According to r²SCAN-L, Ir8Mg5CdSi2 (space group Amm2) (remark: doubtful: it includes the strain energy of another functional's geometry) has an excess enthalpy over a mechanical mixture of I4/mmm Ir4Cd3Si and I4/mmm Ir4Mg3Si of -6.723 meV/atom.